DFT results

AlSb (F-43m) with Si replacing 1.56% of the Sb atoms (2.7×10²⁰ cm⁻³), neutral dopants in a periodic supercell, lattice constants fixed at the undoped r2SCAN+rVV10 values, without SOC; LAK on r2SCAN geometries (remark: not checked against measurements); number of free holes contributed by each dopant atom: 1
Sb_Si substituent at a Si dangling-bond site with three N back-bonds near the Si3N4/polar-Al0.25Ga0.75N interfaces, 5.1 Å deep in a-Si3N4 on N-face Al0.25Ga0.75N (000-1), interface 2; hybrid DFT (HSE06) (remark: one site in one model; involves a charge at which the stack's own anions bond to each other; its depth differs with its charge; this method missed its lab check); trap energy E_T − E_V for the +2/0 transition, with respect to the Al0.25Ga0.75N valence band: 1.27 eV
surface reaction Ni(CH2CHCH2)2* → Ni(CH2CHCH2)(CH2CCH2)* + H* on the Ni-terminated δ-Ni2Si(100) surface (axes b < a < c); r2SCAN+rVV10//rev-vdW-DF2 (remark: the same calculation in rev-vdW-DF2 missed its lab check); activation energy from the adsorbed reactant: 0.97 eV
a regular Hf atom (as a self-trapping site) near the interface of HfO2/SiO2 on Si0.75Ge0.25(001) strained to Si, 2.8 Å into the amorphous HfO2 from interface 3, the second interface of SiO2 with HfO2, at a site bonded to 5 O, Fermi level at the VBM of Si0.75Ge0.25; DFT (r2SCAN) (remark: one site in one model; not checked against measurements); formation energy referenced to the neutral as-built site, charge state 0: 0.00 eV
scandium trialuminide (Al3Sc) (space group Pm-3m), L1₂ structure, superimposed hydrostatic tension of 2 GPa, [100] tension, other stresses relaxed, stress and strain relative to the dilated cell; DFT (r2SCAN) (remark: past the first instability in r2SCAN); volume change at 12.5% tensile strain: 9.0 %; volume change at 15% tensile strain: 10.7 %; volume change at 17.5% tensile strain: 12.4 %; volume change at 20% tensile strain: 14.3 %; volume change at 22.5% tensile strain: 16.4 %; volume change at 25% tensile strain: 18.4 %
rutile titanium dioxide (space group P42/mnm), titanium-site platinum (Pt_{Ti}), charge +1, spin 1/2, about C1 symmetry, nucleus: Ti with 6 O at 1.82 to 2.12 Å, 2.12 Å from the atom with the most spin; DD-PBE0 on HSE06 geometries (remark: hardly checked against measurements for such a metal); ⁴⁷Ti Fermi contact term a_iso: 1.53 MHz; A_dip(⁴⁷Ti) (A∥ = A_iso + 2A_dip): -0.14 MHz
amorphous indium gallium zinc oxide with an atomic ratio of In:Ga:Zn = 2:1:2, O atom (bonded to 3 In; 3.01 Å from the defect) at interstitial H (charge -1; as H on metal; nearest metals Zn at 1.6 Å, Ga at 1.8 Å, In at 2.8 Å, In at 3.1 Å and In at 3.3 Å); DFT (r2SCAN) (remark: not checked against measurements; a learned potential made the glass; usually not the lowest form at this charge; without the cell's charged background, about 0.2 eV higher per unit of positive charge; with the core hole its sign may differ); initial-state O 1s core-level binding energy shift relative to the O average in the defect-free film: -0.49 eV; ΔE_B(O 1s, initial state) with respect to the same site in the defect-free cell: 0.00 eV
the gas-phase protolysis AlH(CH3)2 + H2O2 → AlH(CH3)(OOH) + CH4; transition-state theory with Eckart tunneling on r2SCAN-D4//ωB97X-D3(BJ) (remark: the same calculation in ωB97M-V missed its lab check on rates; overstated, as the saddle lies below the reactants); log10(k_∞/cm³ molecule⁻¹ s⁻¹) at 100 °C: -11.0; log10(k_∞/cm³ molecule⁻¹ s⁻¹) at 200 °C: -11.6; log10(k_∞/cm³ molecule⁻¹ s⁻¹) at 300 °C: -12.0; log10(k_∞/cm³ molecule⁻¹ s⁻¹) at 400 °C: -12.2
zircon-type hafnium silicate, hafnium-site tin (Sn_{Hf}), charge -1, spin 1/2, about D2d symmetry, nucleus: Sn with 8 O at 2.20 to 2.40 Å, part of the defect and with the most spin; hybrid DFT (HSE06) (remark: this charge is never the stable one; the isotropic part lacks core polarization); isotropic component of the tin-119 hyperfine tensor: -32791 MHz; axial component b of the tin-119 hyperfine tensor (A∥ = A_iso + 2b): -7.25 MHz
AlN constrained to the flat-layered hexagonal structure with Y (16.7% of total cations) segregated to every second cation layer along [0001], Al40Y8N48 supercell, zero stress; r2SCAN+rVV10 (remark: not checked against measurements); relative energy with respect to the wurtzite phase: 263.2 meV per formula unit
pristine Ir(111), ordered monolayer of the carboxylic acid C12H22O2 (R-COOH → RCOO* + ½ H2, R = undec-10-enyl); optB88-vdW on rev-vdW-DF2 geometries (remark: this kind of calculation missed its lab check); most favourable monolayer density in terms of energy per molecule (of 3.93, 4.49 and 5.24): 4.49 molecules/nm²
amorphous InGaO_x (In/Ga = 1/1), Ga atom (bonded to 5 O; 3.38 Å from the defect) at interstitial H (charge -1; as H on metal; nearest metals Ga at 1.5 Å, In at 2.3 Å, Ga at 3.2 Å, In at 3.3 Å and Ga at 3.3 Å); HSE06 on r2SCAN geometries (remark: such values missed their lab check; a learned potential made the glass; usually not the lowest form at this charge; the sign means little, as η is near 1); C_Q(⁷¹Ga): -15.3 MHz
gas-phase ion-pair formation e⁻ + Si(OMe)3(Me-amd) → Si(OMe)3⁺ + Me-amd⁻ + e⁻, Me-amd: N,N'-dimethylacetamidinato; PBE0-D3(BJ)//ωB97X-D3(BJ) (remark: not checked against measurements); thermochemical onset at 0 K: 8.79 eV
amorphous GaZnO_x (Ga/Zn = 1/5), Zn atom (bonded to 4 O; 3.69 Å from the defect) at an O vacancy (charge 0; the missing O was bonded to 1 Ga and 3 Zn; nearest metals Ga at 1.4 Å, Zn at 1.7 Å, Zn at 2.0 Å, Zn at 2.3 Å and Zn at 3.4 Å); DFT (r2SCAN) (remark: not checked against measurements; a learned potential made the glass; with the core hole its sign may differ); initial-state Zn 1s core-level binding energy shift relative to the Zn average in the defect-free film: -0.24 eV; ΔE_B(Zn 1s, initial state) with respect to the same site in the defect-free cell: -0.04 eV
a-GeSe, reaction Ge-Ge + H2O → Ge-OH + H-Ge of one molecule with one Ge-Ge bond, for a typical Ge–Ge bond of 2.5 Å, with 2 Se and 2 Ge neighbors on the attacked atom and 2 Se and 2 Ge on the leaving atom, whose other bonds make angles of 92°, 99° and 144° with this bond; transition-state theory on r2SCAN+rVV10 (remark: not checked against measurements; a learned potential made the glass; may be several orders of magnitude too high; no tunnelling or back reaction); log10(k/s⁻¹) at 25 °C, with the molecule already next to the bond: -21.3; decadic logarithm of the rate in s⁻¹, normalised per bond, with the dissolved molecules in equilibrium with 1 bar of gas at 25 °C: -21.4
fluorinated α-Al2O3(0001), with 5.1 terminal F and 5.1 bridging F per nm², etch step *AlF2 + *O + HF(g) + H2O(g) → *AlF2-F + *O-H + H2O(g) (HF splitting its H-F bond over AlF2 and O, with H2O as the proton's relay), 1.37 nm² cell; rev-vdW-DF2//r2SCAN+rVV10 (remark: not checked against measurements; a better way to the gas may need less; other bonds change too; the product isn't quite the equation's); desorption energy of the gas-phase product: 1.09 eV